r2SCAN+rVV10 gives C15H19ClN2OS (P-1) an n-type DOS effective mass of 3.9 m_e, an effective conduction band density of states (300 K) of 1.9e+20 cm^-3, a splitting between the lowest and second-lowest conduction bands of 0.05 eV, an effective hole mass for density of states calculations of 15 m_e, an effective density of states at the valence band edge at 300 K of 1.5e+21 cm^-3 and an energy spacing of the two uppermost valence bands of 0.05 eV.
r2SCAN+rVV10 predicts that chalcostibite CuSbS2 (Pnma) has a Pugh's ratio B/G of 1.80, a longitudinal wave speed cL of 4.38 km s⁻¹, a shear wave velocity of 2.47 km s⁻¹, an average acoustic velocity of 2.75 km s⁻¹, a Debye temperature (ΘD) of 299 K and a glass limit of κ_lat of 0.69 W/(m·K). In the lab, CuSbS2 (Pnma) shows a longitudinal speed of sound of 3.13 km/s (single crystal, ultrasound).
r2SCAN shifted to the HSE06 gap predicts that dicesium tetramolybdate (Cs2Mo4O13) (P-1) has a n∞ of 1.98, a high-frequency dielectric constant of 3.93, a n(589 nm) of 2.04, a double refraction at long wavelengths of 0.042, a birefringence at a wavelength of 589 nm of 0.042 and a νd of 25.
r2SCAN+U shifted to the HSE06 gap predicts that CaCo(SO4)2 (C2/m) has a n∞ of 1.65, a high-frequency dielectric constant of 2.71, a n(589 nm) of 1.66, a double refraction at long wavelengths of 0.026, a birefringence at a wavelength of 589 nm of 0.027 and a νd of 68.
r²SCAN predicts that Pt2B (Fm-3m) has a formation energy per atom of -0.23 eV per atom.
r²SCAN predicts that V2Se3 (vanadium selenide) (C2/c) has a formation energy per atom of -0.97 eV per atom.
r2SCAN+rVV10 gives C15H7NO3 (P21) a number of 2p electrons per nitrogen atom in filled states of 3.8 and a DOS-weighted average of E − E_VBM over occupied N 2p states of -5.81 eV.
r²SCAN predicts that Zr10Si7 (zirconium silicide) (P-31m) has a mean Bader charge on zirconium atoms of 1.25 e and a mean Bader charge on silicon atoms of -1.79 e.
r²SCAN predicts that NdCoGe3 (I4mm) has a number of 4p electrons per germanium atom in filled states of 2.7 and a barycentre of the filled part of the Ge 4p band referenced to the Fermi energy of -3.61 eV.
r2SCAN+rVV10 gives C16H18FNO2 (C2) a distance to the convex hull of 165 meV per atom, a cohesive energy of 4.89 eV per atom and a crystallographic density Dx of 1.29 g/cm^3.
r²SCAN predicts that the Pd-Au-Sn compound Pd6AuSn2 (C2/m) has an average Bader volume per Pd atom of 16.2 Å3, an average Bader volume per Au atom of 17.8 Å3 and an average Bader volume per Sn atom of 15.9 Å3.
r²SCAN predicts that the Ca-Pd-Al-Sn compound CaPd4AlSn2 (R-3m) has a G of 28.8 GPa, an elastic modulus of 76.7 GPa, a Poisson ratio (ν) of 0.33, a crystallographic density Dx of 8.10 g/cm^3, a K of 58.3 GPa and a universal anisotropy factor AU of 1.4.
r²SCAN predicts that TaRh6Be5 (Immm) has a V/N of 11.6 Å3/atom.
r2SCAN+rVV10 gives 1T-titanium(IV) telluride an elastic stiffness constant C11 of 84.0 GPa, an elastic stiffness constant C12 of 20.4 GPa, an elastic stiffness constant C13 of 16.1 GPa, an elastic stiffness constant C33 of 33.1 GPa, an elastic stiffness constant C44 of 15.5 GPa and an elastic stiffness constant C14 of -5.5 GPa.
r²SCAN predicts that Sr3Ni6As2P4 (Immm) has an optical reflectivity R at 450 nm of 30 %, an optical reflectivity R at 550 nm of 41 %, an optical reflectivity R at 633 nm of 51 % and an optical reflectivity R at 650 nm of 53 %.
r²SCAN gives Cs2RbSiF7 (Cmmm) an effective electron mass in the b direction of 0.46 m_e, a conduction-band effective mass along a of 0.48 m_e and an electron m* (∥ c) of 0.50 m_e.
HSE gives lanthanum diarsenide (LaAs2) (Cc) a calculated minimum direct energy gap of 1.34 eV and a calculated band gap in the presence of spin-orbit coupling of 1.04 eV.
r2SCAN+rVV10 predicts that ErYCl3 (erbium yttrium chloride) (C2/m) has an energy spacing of the two uppermost valence bands of 0.24 eV.
r²SCAN predicts that Cs3LaAc2O6 (C2/m) has a number of 5p electrons per cesium atom in filled states of 5.9, a DOS-weighted average of E − E_VBM over occupied Cs 5p states of -8.14 eV, a number of 5d electrons per lanthanum atom in filled states of 1.2, a DOS-weighted average of E − E_VBM over occupied La 5d states of -1.44 eV, a number of 4f electrons per lanthanum atom in filled states of 0.2 and a DOS-weighted average of E − E_VBM over occupied La 4f states of -0.67 eV.
r2SCAN+U predicts that LiCeSnBr6 (lithium cerium tin bromide) (P-31c) has a modulus of the Ce atomic spin moment with SO coupling of 1.00 μB and a net spin moment with SOC of 0.99 μB per formula unit.
r²SCAN gives Sr2YPd4Sn3 (P-4m2) a wavelength of the dip in reflectivity of 500 nm and a dip reflectance of 42 %.
r2SCAN+U gives K2CuCoF6 (potassium copper cobalt fluoride) (P4/mmm) a C_abs/V of a small sphere in water (400–700 nm) of 4.3 μm²/μm³ and a C_abs/V of a small sphere in water (700–1350 nm) of 8.0 μm²/μm³.
r²SCAN predicts that the Ca-Cu-Ga compound Ca3Cu4Ga2 (C2/m) has an optical reflectivity R at 450 nm of 61 %, an optical reflectivity R at 550 nm of 68 %, an optical reflectivity R at 633 nm of 63 % and an optical reflectivity R at 650 nm of 63 %.
r²SCAN predicts that Mn7B3 (P63mc) has a V/N of 10.5 Å3/atom.
HSE predicts that Ba2MnO3 (barium manganese oxide) (C2/c) has a calculated band gap of 3.49 eV.
r2SCAN+rVV10 shifted to the HSE06 gap gives Rb3Bi3UTe8 (rubidium bismuth uranium telluride) (R-3m) a refractive index perpendicular to the c axis at 589 nm of 3.30 and a refractive index along the c axis at 589 nm of 2.79.
r2SCAN+U predicts that MgCoMnF6 (magnesium cobalt manganese fluoride) (P-31c) has an average Bader volume per Mg atom of 4.4 Å3, an average Bader volume per Co atom of 9.2 Å3, an average Bader volume per Mn atom of 10.2 Å3 and an average Bader volume per F atom of 13.7 Å3.
r²SCAN gives the Mg-Pd-Sn compound Mg4Pd2Sn5 (P2/m) a number of 4d electrons per palladium atom in filled states of 9.6, a barycentre of the filled part of the Pd 4d band referenced to the Fermi energy of -3.45 eV, a number of 5s electrons per tin atom in filled states of 1.7, a barycentre of the filled part of the Sn 5s band referenced to the Fermi energy of -7.13 eV, a number of 5p electrons per tin atom in filled states of 3.0 and a barycentre of the filled part of the Sn 5p band referenced to the Fermi energy of -3.15 eV.
r2SCAN+rVV10 predicts that C12H28N6NiS2 (P-1) has a μ_0M_s of 0.056 T.
r²SCAN predicts that La3Ni2Si4 (lanthanum nickel silicide) (C2/m) has a bulk resistivity times mean free path along the axis where the product is largest of 41.2 ×10⁻¹⁶ Ω m².
r2SCAN+U gives FeSe2O5 (C2/c) an electron band mass of 4.50 m_e.
r2SCAN+U gives CrMoF6 (chromium molybdenum fluoride) (R-3) a Pugh's ratio B/G of 1.06, a longitudinal wave speed cL of 4.16 km s⁻¹, a shear wave velocity of 2.69 km s⁻¹, an average acoustic velocity of 2.95 km s⁻¹, a Debye temperature (ΘD) of 375 K and a glass limit of κ_lat of 0.97 W/(m·K).